Calculated properties

Formula & Space group & Case & Functional & Remark & Result \\
\hline
Na3SiSe4 & P21/c & Si vacancy, site 4e at 0.11 0.22 0.03, in the growth that favours it most & r²SCAN+rVV10 with HSE06 band edges & further charges may be stable & formation energy at the VBM for charge state 0 0.87 eV; formation energy at the VBM for charge state -1 2.78 eV; formation energy at the VBM for charge state -2 5.11 eV \\
AuAlGa & Fm$\bar{3}$m & random solid solution & DFT (r2SCAN) & - & average nearest-neighbor distance d(Au–Al) 2.60 Å; average nearest-neighbor distance d(Au–Ga) 2.63 Å \\
Sr$_2$GeF$_8$ & C2/m & (20$\bar{1}$) slab, outermost layer F, subsurface F and Sr & DFT (r2SCAN) & - & outward relaxation of surface F atoms relative to the slab center 0.07 Å \\
Ca3GeO0.5N0.5 & Pm-3m & random alloy & DFT (r2SCAN) & - & cell volume per atom 21.4 A^3/atom \\
Cs3(B12H12)Cl & R-3m & (10-11) surface, ending in half a plane of Cs2Cl over H & DFT (r2SCAN) & - & outward relaxation of surface Cs atoms relative to the slab center -0.30 Å; outward relaxation of surface Cl atoms relative to the slab center 0.09 Å \\
Ti$_5$MoN$_6$ & C2/m & dilute solid solution of silicon & DFT (r2SCAN) & it replaces Ti; with a chemical potential of -2.8 eV for the replaced atom & impurity solution energy relative to its pure element 0.62 eV \\
BaSn$_2$S$_4$ & Pnma & (101) slab, outermost layer a half layer of Sn, subsurface 2 S, from the bulk band edges & hybrid DFT (HSE06) & - & ionisation energy 5.09 eV \\
orthorhombic tantalum(V) nitride & - & nickel substitutional on tantalum ($\mathrm{Ni_{Ta}}$), crystallographic site 8f, atomic coordinates (0, 0.13, 0.56) & DD-RSH-CAM & - & PL band width W(300 K) for electron capture by the -2 state 0.54 eV \\
La$_5$O$_2$NS$_4$ & C2/m & lanthanum-site vacancy ($\mathrm{V_{La}}$), 4i, frac. coords. 0.27 0 0.21, growth conditions minimizing the defect's E$_{form}$ & r²SCAN with HSE06 band edges & further charges may be stable & energy of defect formation with the Fermi level at the gap centre 3.94 eV \\
GaAl$_3$N$_4$ & Pmn2$_1$ & nitrogen-site vacancy ($\mathrm{V_{N}}$), Wyckoff 4b, (x, y, z) = (0.24, 0.66, 0.38) & hybrid DFT (HSE06) & - & charge-state transition level (3+/2+) referenced to the VBM 0.73 eV; charge-state transition level (3+/2+) under the CBM 4.23 eV; charge-state transition level (2+/1+) referenced to the VBM 0.78 eV; charge-state transition level (2+/1+) under the CBM 4.18 eV; charge-state transition level (1+/0) referenced to the VBM 3.93 eV; charge-state transition level (1+/0) under the CBM 1.04 eV \\
RhF$_3$ (rhodium trifluoride) & R$\bar{3}$c & fluorine-site vacancy ($\mathrm{V_{F}}$), growth conditions giving the lowest defect formation energy & r²SCAN with HSE06 band edges & - & energy of defect formation with the Fermi level at the gap centre 1.92 eV \\
Ba$_2$ScInS$_5$ & Cmc2$_1$ & (100) slab, outermost layer Ba$_2$ScInS$_5$, subsurface Ba$_2$ScInS$_5$ & r²SCAN+rVV10 & - & surface energy σ 0.86 J/m2 \\
NbS$_3$ (niobium trisulfide) & P2$_1$/c & chlorine substitutional on sulfur ($\mathrm{Cl_{S}}$), at (0.13, 0.07, 0.92) on a 4e lattice site & r²SCAN+rVV10 with HSE06 band edges & - & PL FWHM (300 K, hole capture, initial charge -1) 0.22 eV \\
Cu$_4$CdZnSn$_2$S$_8$ & P$\bar{4}$2m & (110) slab, outermost layer CdZnSn$_2$S$_4$, subsurface Cu$_4$S$_4$, from the bulk band edges & DFT (r2SCAN) & - & ionisation energy 5.29 eV \\
L12 scandium trialuminide & - & single Al ↔ Sc site swap, charge: 0 & DFT (r2SCAN) & - & antisite pair formation energy (nearby sites) 3.08 eV \\
SrAu$_2$Si$_2$ & I4/mmm & dilute solid solution of gallium & DFT (r2SCAN) & it replaces Si; with a chemical potential of 0.0 eV for the replaced atom & impurity solution energy relative to its pure element -0.19 eV \\